First-principles data

Task: estimate the DFT-HSE06 result for WTi3Mo2C6 in C2/m (remark: doubtful: it includes the strain energy of another functional's geometry).
Answer: formation energy per atom -0.53 eV atom⁻¹

Q: What does DD-PBE0 give for a chlorine atom occupying an oxygen lattice site (ClO) (site 4 of 4) in monoclinic Ba2ZnSi2O7 in C2/c (1 of 14 replaced)?
A: The theoretical largest energy gap near the Fermi level is 3.886 eV, the theoretical HOMO-LUMO gap is 2.332 eV, the total spin magnetic moment of the cell is 1 μB and the largest atomic spin magnetic moment is 0.116 μB.

Task: estimate the HSE06+D3(BJ) result for a mercury atom occupying an aluminum lattice site (HgAl) (next to 1 In and 3 Se) in trigonal InGa2AlSe4 in P3m1 (1 of 6 replaced).
Answer: theoretical largest energy gap near the Fermi level 1.217 eV and theoretical HOMO-LUMO gap 0.000 eV

Task: estimate the PET-MAD-S 1.6 (machine-learned potential) result for a boron atom occupying a carbon lattice site (BC) (site 1 of 4) in monoclinic SnSi7C8 in C2 (1 of 24 replaced).
Answer: ΔE_sub 1.82 eV

Q: What does mBEEF give for an arsenic atom occupying a selenium lattice site (AsSe) in kesterite Ag2ZnGeSe4 (1 of 16 replaced) (remark: doubtful: it includes the strain energy of another functional's geometry)?
A: The ΔE_sub is 1.27 eV.

Q: What does DFT-r2SCAN give for a neutral copper vacancy defect (VCu) in tetragonal HfCuAl2 in P4/mmm (periodic cell with 32 atoms)?
A: The N(E) within ~0.4 eV of EF is 0.365 states/eV per atom.

Q: What does vdW-DF2 give for the (100) face of tetragonal NiCu2Al in I4/mmm (film thickness 3.5 Å)?
A: The N(E) within ~0.2 eV of EF is 0.589 states/eV per atom.

Q: What does SOGGA give for tetragonal La8Ag6CuAu in I4/mmm (remark: doubtful: it includes the strain energy of another functional's geometry)?
A: The formation energy per atom is -0.22 eV atom⁻¹.

Task: estimate the DFT-r2SCAN result for a neutral scandium vacancy defect (VSc) (site 2 of 2) in tetragonal Sc3ZrPd12 in P4/mmm (periodic cell with 32 atoms).
Answer: N(E) within ~0.4 eV of EF 0.663 states/eV per atom

Task: estimate the DFT-r2SCAN result for a sulfur atom occupying a bromine lattice site (SBr) (1-fold site) in tetragonal Rb2TeBr6 in I4/m (1 of 24 replaced).
Answer: total spin magnetic moment of the cell 1 μB and largest atomic spin magnetic moment 0.205 μB

Task: estimate the HISS+SOC result for the (100) face of tetragonal SrLaSi4 in I-4m2 (film thickness 4.4 Å).
Answer: vacuum work function 3.09 eV

Task: estimate the DFT-HSE06 result for a cobalt atom occupying a copper lattice site (CoCu) in tetragonal Ba2CuO4 in I4/mmm (1 of 5 replaced) (remark: doubtful: the cells may differ in a second way, such as a distortion that only some of them made, so their differences needn't come from the stated change).
Answer: N(E) within ~0.4 eV of EF 0.114 states/eV per atom

Q: What does HSE06+D3(BJ) give for a neutral native tantalum interstitial (Ta_{i}) in trigonal TiHfTaSe6 in P3m1 (periodic cell with 36 atoms)?
A: The N(E) within ~0.4 eV of EF is 0.283 states/eV per atom.

Task: estimate the OFR2 result for a tin atom occupying an antimony lattice site (SnSb) in orthorhombic Hf5Ga2Sb in Fmmm (1 of 4 replaced).
Answer: N(E) within ~0.4 eV of EF 0.990 states/eV per atom

Q: What does DFT-HSE06 give for the (110) face of tetragonal NbPdGa in I4mm (film thickness 8.2 Å) (remark: doubtful: it includes the strain energy of another functional's geometry)?
A: The surface formation energy is 1.88 J/m².

Q: What does HSEsol give for the (10-10) face of hexagonal Ca2LaGa6 in P6/mmm (film thickness 6.4 Å)?
A: The vacuum work function is 4.04 eV.

Task: estimate the vdW-DF3-opt2 result for the (111) face of cubic Y2Ni6B in Fm-3m (film thickness 17.8 Å) (remark: doubtful: it includes the strain energy of another functional's geometry).
Answer: surface formation energy 1.54 J/m²

Q: What does r²SCAN+D3(BJ) give for a neutral native scandium interstitial (Sc_{i}) in monoclinic MgSc2Br6 in C2/m (periodic cell with 27 atoms)?
A: The N(E) within ~0.4 eV of EF is 0.440 states/eV per atom.

Q: What does DFT-r2SCAN give for the (11-20) face of rhombohedral La2FeCoO6 in R-3 (film thickness 10.9 Å)?
A: The E_vac − E_VBM is 5.13 eV.

Task: estimate the DFT-r2SCAN result for a neutral phosphorus vacancy defect (VP) (site 2 of 2) in trigonal Al6P2AsSb3 in P3m1 (vs. pure elements, 48 atoms/cell) (remark: doubtful).
Answer: formation energy E_f 3.98 eV

Task: estimate the r²SCAN+rVV10 result for MoPt2S5Te in Cm (remark: doubtful).
Answer: me* 0.32 m0

Q: What does rVV10 give for orthorhombic ScMo2Al2In2 in Imm2 (remark: doubtful: it includes the strain energy of another functional's geometry)?
A: The formation energy per atom is -0.04 eV atom⁻¹.

Task: estimate the r²SCAN+rVV10+SOC result for a neutral silver-on-gold antisite (AgAu) (site 3 of 3) in tetragonal La2Au4AgGe3 in P-4m2 (vs. pure elements, 30 atoms/cell) (remark: doubtful: it includes the strain energy of another functional's geometry).
Answer: formation energy E_f 0.74 eV

Task: estimate the DFT-HSE06 result for a neutral zinc-on-cadmium antisite (ZnCd) (site 2 of 3) in triclinic Cd3Hg2ZnTe6 in P1 (vs. pure elements, 36 atoms/cell) (remark: doubtful: it includes the strain energy of another functional's geometry).
Answer: formation energy E_f -0.11 eV

Q: What does PET-MAD-S 1.6 (machine-learned potential) give for monoclinic In4GaP2As3 in C2?
A: The Debye temperature ΘD from the average sound velocity is 272.4 K.

Task: estimate the DFT-PBEsol result for the (11-20) face of rhombohedral NiCu3Al3 in R3m (film thickness 5.4 Å).
Answer: surface formation energy 1.56 J/m²

Q: What does DFT-PBEsol give for the (11-20) face of hexagonal Y2PdAs2 in P6_3mc (film thickness 6.4 Å)?
A: The mean nearest-neighbour (NN) spacing is 2.689 angstrom, the vertical distance between the film's topmost and bottommost nuclei is 4.699 angstrom and the separation of the closest pair of atoms is 2.486 angstrom.

Task: estimate the DFT-HSE06 result for the (110) face of tetragonal LaYAu4 in P4/mmm (film thickness 10.6 Å).
Answer: N(E) within ~0.2 eV of EF 0.397 states/eV per atom

Q: What does WC give for a freestanding sheet of TaW2S4Se2 (remark: doubtful)?
A: The vacuum work function is 5.33 eV.

Task: estimate the DFT-r2SCAN result for tetragonal VMo4Ir5 in P4/mmm.
Answer: cell length a 2.747 angstrom, length of lattice vector c 19.26 angstrom, volumetric mass density 15.95 g cm⁻³, mean nearest-neighbour (NN) spacing 2.724 angstrom and separation of the closest pair of atoms 2.674 angstrom

Task: estimate the TM result for a sheet of HfTaS3Se in Pm (1 layer) (remark: doubtful: it includes the strain energy of another functional's geometry).
Answer: formation energy per atom -1.25 eV atom⁻¹

Task: estimate the SevenNet-l3i5 (machine-learned potential) result for hexagonal Cr4AlGeC2 in P-6m2.
Answer: average volume per atom 11.1 Å^3/atom